Rb$_2$SnAs$_2$ (Ibam, No. 72) | r2SCAN+rVV10 | incompressibility: 21 GPa
Rb$_2$SiF$_6$ (Fm-3m, No. 225) | r²SCAN | incompressibility: 22 GPa
CrNi$_5$P (P4/mmm, No. 123) | r²SCAN | incompressibility: 199 GPa
EuCu4P3 (P4/mmm) | r²SCAN | incompressibility: 111 GPa
Cu$_2$ZrSe$_2$S (C2/m, No. 12) | r²SCAN | incompressibility: 55 GPa
TiAgB (P-3m1, No. 164) | r²SCAN | incompressibility: 139 GPa
Ba$_2$CrN$_3$ (P-1, No. 2) | r²SCAN | incompressibility: 81 GPa
TmPtP (P-6m2, No. 187) | r²SCAN | incompressibility: 143 GPa
Sc$_2$HfPt$_3$Ge$_3$ (Amm2, No. 38) | r²SCAN | incompressibility: 164 GPa
Zr$_2$Mn$_4$Al$_3$C$_3$ (C2/c, No. 15) | r²SCAN | incompressibility: 136 GPa
YCuGa (P-6m2, No. 187) | r²SCAN | incompressibility: 88 GPa
triclinic Mg$_2$B$_2$O$_5$ | r²SCAN | incompressibility: 129 GPa
TiPdGe (P-62m, No. 189) | r²SCAN | incompressibility: 163 GPa
Sr$_2$AlRhO$_6$ (Fm-3m, No. 225) | r²SCAN | incompressibility: 182 GPa
Tb3Ag3Ga8 (Immm) | r²SCAN | incompressibility: 90 GPa
TaMoS4 (Pm) | r2SCAN+rVV10 | incompressibility: 56 GPa
SrRh4Sn6 (I-42m) | r²SCAN | incompressibility: 111 GPa
SrLaPt2P2 (P-3m1) | r²SCAN | incompressibility: 104 GPa
Zr$_2$RhIr (Cmcm, No. 63) | r²SCAN | incompressibility: 185 GPa
Co$_6$Al$_{19}$ (C2/m, No. 12) | r²SCAN | incompressibility: 129 GPa
BaLa$_2$Ti$_3$O$_{10}$ (Cmcm, No. 63) | r²SCAN | incompressibility: 139 GPa
CaIn$_2$O$_4$ (Pnma, No. 62) | r²SCAN | incompressibility: 150 GPa
Y$_2$Cu$_3$Zn$_2$ (C2/m, No. 12) | r²SCAN | incompressibility: 84 GPa
CsI$_4$ (P2$_1$/c, No. 14) | r2SCAN+rVV10 | incompressibility: 12 GPa
Ca$_2$CoRu$_3$B$_4$ (P-4m2, No. 115) | r²SCAN | incompressibility: 97 GPa
ordered MgTe$_{0.5}$Se$_{0.5}$ (P3m1, No. 156) | r2SCAN+rVV10 | incompressibility: 43 GPa
BeSb$_2$ (C2/c, No. 15) | r2SCAN+rVV10 | incompressibility: 57 GPa
BaCa$_8$ (I4/mmm, No. 139) | r²SCAN | incompressibility: 16 GPa
Ca$_3$NiAl$_3$Ge$_2$ (P-62m, No. 189) | r²SCAN | incompressibility: 70 GPa
La$_8$GaSb$_5$ (I-4, No. 82) | r2SCAN+rVV10 | incompressibility: 56 GPa
Ga$_2$BiAs (I-42d, No. 122) | r2SCAN+rVV10 | incompressibility: 57 GPa
CuMnTeO6 (P42nm) | r2SCAN+U | incompressibility: 192 GPa